Calculated properties

Formula, Space group, Theory, Result
hafnium telluride (Hf2Te), C2/m, DFT-PBEsol, bulk modulus 88 GPa
Co3Pd4, R-3m, DFT-PBEsol, formation energy 0.08 eV per atom
KNbSI4, C2, DFT-HSE06, magnetic moment 0.00 μB per atom
copper manganese tantalum sulfide (Cu6MnTaS8), F-43m, DFT-r2SCAN, largest atomic moment 2.25 μB; magnetisation 0.00 T; lead of parallel spins over the best other order -6 meV per magnetic atom